First-principles data

## vacuum-separated HfO2 (100) slab containing 6 cation planes and constructed from the non-centrosymmetric orthorhombic structure (space group Pca2_1), uncapped slab with 2×1 periodicity, polar axis ∥ c
r²SCAN on r²SCAN+rVV10 geometries results
remark: not checked against measurements
specific surface energy (mean of both faces): 1.70 J m-2
total energy relative to the bulk m-phase (P21/c): 508.8 meV per cation
parent-crystal ΔE vs. bulk monoclinic (P21/c): 61.7 meV per cation
abs. face-to-face vacuum-level offset: 0.00 eV

## a free-standing (100) film of 6 cation layers cut from monoclinic (P21/c) ZrO2, with 2 × (O added as a peroxide) on each face per 28 Å² cell
r²SCAN+rVV10 results
remark: not checked against measurements
specific surface energy (mean of both faces, relative to the crystal and free O2 at 0 K): 2.20 J m-2
E_rel w.r.t. monoclinic P21/c bulk and O2(g) at 0 K: 634.8 meV per cation
E_ads per O bound as peroxide (vs. bare film + O2, negative if favorable): 0.218 eV
abs. face-to-face vacuum-level offset: 0.01 eV
ionization potential change ΔI compared with the bare slab (bulk valence band top to vacuum level, both faces averaged): 1.34 eV

## a free-standing (-101) film of 8 cation layers cut from monoclinic (P21/c) Hf0.5Zr0.5O2, Hf and Zr in alternate planes, with 1 HCl taken up on each face per 35 Å² cell
PBEsol on r²SCAN+rVV10 geometries results
remark: not checked against measurements
specific surface energy (mean of both faces, relative to the crystal and free HCl at 0 K): 0.46 J m-2
E_rel w.r.t. monoclinic P21/c bulk and HCl(g) at 0 K: 126.2 meV per cation
ΔE per adsorbed HCl with respect to the clean film (negative when adsorption is favored): -2.058 eV

## free-standing (110) film of 3 cation layers cut from zinc blende (F-43m) GaN, clean slab, indexed to a 4.5 × 4.5 × 4.5 Å bulk cell
one-shot HSE06 on r²SCAN+rVV10 orbitals and geometries results
remark: not checked against measurements
specific surface energy (mean of both faces): 2.02 J m-2
total energy minus that of bulk wurtzite (B4, P63mc): 1220.3 meV per cation
energy of the crystal that it was cut from relative to the bulk wurtzite (P63mc) phase: 17.9 meV per cation

## free-standing (001)-oriented anatase TiO2 film (I41/amd, 6 cation layers thick), 1 adsorbed NH3 per face in a 2×2 cell (57 Å²)
r²SCAN on r²SCAN+rVV10 geometries results
remark: not checked against measurements
specific surface energy (mean of both faces, relative to the crystal and free NH3 at 0 K): 0.87 J m-2
ΔE per adsorbed NH3 with respect to the clean film (negative when adsorption is favored): -1.079 eV

## Al3Ti(103) surface in #139, outer planes as cut: Al/Ti/Al/Al at depths of 0.0/0.6/1.1/1.7 Å, axes: 3.8 × 3.8 × 8.6 Å
RPBE//rev-vdW-DF2 results
remark: not checked against measurements
specific surface energy (at mid-range chemical potentials): 2.06 J m-2

## 7-cation-layer rutile (P42/mnm) SnO2(001) slab in vacuum, without adsorbed species
r²SCAN+rVV10 results
remark: not checked against measurements
specific surface energy (mean of both faces): 2.37 J m-2
ΔE vs. bulk rutile (P42/mnm): 954.1 meV per cation
abs. face-to-face vacuum-level offset: 0.01 eV

## NiSi in Pnma, (111) surface, outer planes as cut: Ni/Si/Si/Ni at depths of 0.0/0.1/0.2/0.3 Å, axes: 5.2 × 3.4 × 5.6 Å
rev-vdW-DF2 results
remark: not checked against measurements
specific surface energy: 2.09 J m-2

## Mo3Al(110) surface in #223, outer planes as cut: Al2/Mo2/Mo2/Mo2 at depths of 0.0/0.9/1.8/2.6 Å
r²SCAN+rVV10//rev-vdW-DF2 results
remark: not checked against measurements
specific surface energy (at mid-range chemical potentials): 2.78 J m-2

## free-standing (11-20)-cut membrane of corundum-structured Al2O3 (R-3c) comprising 6 cationic layers, hkl in the 4.8 × 4.8 × 13.0 Å cell setting, 2 H2O/36 Å² adsorbed on each face
r²SCAN on r²SCAN+rVV10 geometries results
remark: the same calculation in r2SCAN+rVV10 missed its lab check
specific surface energy (mean of both faces, relative to the crystal and free H2O at 0 K): 0.46 J m-2
ΔE per adsorbed H2O with respect to the clean film (negative when adsorption is favored): -2.035 eV